Compound & Space group & Theory & Energy relative to the pyrite phase [meV/atom] \\
\hline
orthorhombic RuS$_2$ & Pnnm, orthorhombic & PET-OMat-S+D3(BJ) (machine-learned potential) & 48.15 \\